Simulation summary

LDA gives a (001)-oriented surface of Au2Cu [I4/mmm, no. 139] (d_slab = 5.7 Å) a calculated bandgap of 0.00 eV.
HSE06 gives Ge4P7N [R3, no. 146] a calculated bandgap of 0.00 eV.
vdW-DF3-opt1 gives a (010) film of RhCu5 (about 7 Å thick) a calculated bandgap of 0.00 eV.
BLYP gives Y4AuCu2Zn [R-3m, no. 166] a calculated bandgap of 0.00 eV.
r2SCAN-L predicts that MgPtNiAl [F-43m, no. 216] has a calculated bandgap of 0.00 eV.
PBEsol predicts that Sn2Si3Ge [P21, no. 4] has a calculated bandgap of 0.00 eV.
r2SCAN predicts that a (010) thin film of AgInTiS3 (ca. 8 Å thick, in the ordered crystal's own setting, outermost In sites occupied by Tl) (remark: doubtful: so small a gap may close between the k-points) has a calculated bandgap of 0.08 eV.
r2SCAN+SOC predicts that the (100) surface of CaRh2Si2 [I4/mmm] (4.0 Å film) has a calculated bandgap of 0.00 eV.
HSE06 predicts that PuIn [P4/mmm, no. 123] has a calculated bandgap of 0.00 eV.
HSE06 gives a (10-10) thin film of Hf2Mn3Fe (≈12-Å-thick layer, indices in the ordered crystal's lattice basis) a calculated bandgap of 0.00 eV.
BEEF-vdW predicts that a (010)-oriented surface of Fe2Rh2Pt5 [Fmmm, no. 69] (d_slab = 11.4 Å) has a calculated bandgap of 0.00 eV.
PBEsol gives NbMnNiAl [F-43m, no. 216] a calculated bandgap of 0.00 eV.
HISS predicts that a (001) thin film of TiTaSn (approx. thickness 7 Å, Sb instead of the outermost Sn) has a calculated bandgap of 0.00 eV.
vdW-DF3-opt2 gives TlOCl [Pmmn] a calculated bandgap of 0.79 eV.
PBEsol gives a (11-20)-oriented surface of CsTiO6I [P312, no. 149] (d_slab = 7.8 Å) a calculated bandgap of 1.86 eV.
r2SCAN gives TiCuAg3Al [Amm2, no. 38] a calculated bandgap of 0.00 eV.
HSE06 predicts that a (100)-oriented surface of Mg2AgAlS4 [I-42m, no. 121] (d_slab = 8.5 Å) has a calculated bandgap of 2.48 eV.
HSE06 gives a (110)-oriented surface of Ir3Rh5 [P4/mmm, no. 123] (d_slab = 9.5 Å) a calculated bandgap of 0.00 eV.
r2SCAN predicts that UCoSn [P-62m, no. 189] (remark: doubtful) has a calculated bandgap of 0.00 eV. In experiments on UCoSn (P-62m), the band gap is 0 eV (ZrNiAl type, a metal, no gap).
HISS gives YPd2Si [P63/mmc, no. 194] a calculated bandgap of 0.00 eV.
PBEsol predicts that a (100)-oriented surface of TiGeO4 [I-4m2, no. 119] (d_slab = 5.6 Å) has a calculated bandgap of 2.32 eV.
HSE06 gives the (100) surface of Ag4Cu3 [C2/m] (9.4 Å film) a calculated bandgap of 0.00 eV.
HSE06 predicts that a (100) thin film of SrPd2Si2 (approximately 8 Å thick) has a calculated bandgap of 0.00 eV.
LDA gives a (010)-oriented surface of Li2TlCl3 [Immm, no. 71] (d_slab = 12.8 Å) a calculated bandgap of 3.31 eV.
HSE06 predicts that Pd8AuSn2 [C2/m, no. 12] has a calculated bandgap of 0.00 eV.
HISS gives Cs2LiSb [Cmcm, no. 63] a calculated bandgap of 1.66 eV.
HSE06 gives calcium tetraboride [Pnma, no. 62] a calculated bandgap of 0.27 eV.
HSE12s gives a (001)-oriented surface of ScAgSe2 [P212121, no. 19] (d_slab = 6.5 Å) a calculated bandgap of 2.88 eV.
PBEsol gives SrZnCl4 [I41/a, no. 88] a calculated bandgap of 4.41 eV.
HSE06 predicts that Hf2TiNi [P4/mmm, no. 123] has a calculated bandgap of 0.00 eV.
r2SCAN predicts that a (110)-oriented surface of Ag6ZnSn2 [Immm, no. 71] (d_slab = 11.4 Å) has a calculated bandgap of 0.00 eV.
r2SCAN predicts that a (001)-oriented surface of Sc3BiTe2 [I4/mmm, no. 139] (d_slab = 8.8 Å) has a calculated bandgap of 0.00 eV.